Simulation summary

At the LAK on r²SCAN geometries level, a Ga atom (bonded to 4 O; 3.93 Å from the defect) at an O vacancy with one H 2.6 Å away (charge -1; as H on metal; the missing O was bonded to 4 Ga; the metals nearest to the vacant site are Ga at 1.5 Å, Ga at 1.8 Å, Ga at 2.3 Å, Ga at 2.3 Å and Ga at 3.3 Å) in amorphous Ga2O3 (remark: such values missed their lab check; a learned potential made the glass; metals trap two of the electrons; the sign means little, as η is near 1) shows a quadrupole interaction constant C_Q of the ⁷¹Ga nucleus of -17.5 MHz.

At the HSE06 on r²SCAN geometries level, a Ga atom (bonded to 4 O at 1.80 to 1.90 Å) (the higher in coupling of 2 such) in Ga-Zn-O in the amorphous phase (Ga:Zn at. ratio 5:1) (no defects, quench #3) (remark: such values missed their lab check; a learned potential made the glass) shows a quadrupole interaction constant C_Q of the ⁷¹Ga nucleus of 18.4 MHz.

At the LAK on r²SCAN geometries level, a Ga atom (bonded to 4 O; 2.81 Å from the defect) at interstitial H (charge +1; as a hydroxyl; nearest metals Ga at 2.5 Å, Ga at 2.6 Å, In at 2.8 Å, Ga at 2.8 Å and Ga at 2.8 Å) in In-Ga-O in the amorphous phase (In:Ga at. ratio 1:5) (remark: such values missed their lab check; a learned potential made the glass; includes a lasting rearrangement of the glass) shows a quadrupole interaction constant C_Q of the ⁷¹Ga nucleus of 18.1 MHz.

At the HSE06 on r²SCAN geometries level, a Ga atom (bonded to 4 O at 1.79 to 1.87 Å) in Ga-Zn-O in the amorphous phase (Ga:Zn at. ratio 2:1) (no defects, quench #5) (remark: such values missed their lab check; a learned potential made the glass) shows a quadrupole interaction constant C_Q of the ⁷¹Ga nucleus of -20.7 MHz.

At the r²SCAN level, a Ga atom (bonded to 5 O; to 4 O without the defect; 3.49 Å from the defect) at interstitial H (charge +1; as a hydroxyl; nearest metals Zn at 2.3 Å, Zn at 2.4 Å, Ga at 2.4 Å, Ga at 2.5 Å and In at 3.0 Å) in In-Ga-Zn oxide (amorphous, 2:3:1 metal atomic ratio) (remark: such values missed their lab check; a learned potential made the glass) shows a quadrupole interaction constant C_Q of the ⁷¹Ga nucleus of 14.9 MHz and an electric-field-gradient (EFG) asymmetry η of 0.44.

At the r²SCAN level, a Ga atom (bonded to 4 O; 3.57 Å from the defect) at interstitial H (charge -1; as H on metal; nearest metals Ga at 1.5 Å, Zn at 2.8 Å, Zn at 2.9 Å, Ga at 3.1 Å and Ga at 3.2 Å) in Ga-Zn-O in the amorphous phase (Ga:Zn at. ratio 1:1) (remark: such values missed their lab check; a learned potential made the glass; usually not the lowest form at this charge) shows a quadrupole interaction constant C_Q of the ⁷¹Ga nucleus of 27.9 MHz and an electric-field-gradient (EFG) asymmetry η of 0.48.

At the r²SCAN level, a Ga atom (bonded to 4 O at 1.81 to 1.85 Å) in amorphous In-Ga-Zn oxide (In:Ga:Zn = 1:4:1) (defect-free, quenched sample 3) (remark: such values missed their lab check; a learned potential made the glass; the sign means little, as η is near 1) shows a quadrupole interaction constant C_Q of the ⁷¹Ga nucleus of -8.2 MHz and an electric-field-gradient (EFG) asymmetry η of 0.99.

At the r²SCAN level, a Ga atom (bonded to 4 O at 1.82 to 1.86 Å) in amorphous In-Ga oxide (In:Ga = 1:2) (defect-free, quenched sample 6) (remark: such values missed their lab check; a learned potential made the glass) shows a quadrupole interaction constant C_Q of the ⁷¹Ga nucleus of -9.6 MHz and an electric-field-gradient (EFG) asymmetry η of 0.26.

According to HSE06 on r²SCAN geometries, a Ga atom (bonded to 4 O at 1.82 to 1.86 Å) in In-Ga-Zn oxide (amorphous, 3:2:1 metal atomic ratio) (no defects, quench #7) (remark: such values missed their lab check; a learned potential made the glass; the sign means little, as η is near 1) has a quadrupole interaction constant C_Q of the ⁷¹Ga nucleus of 8.3 MHz.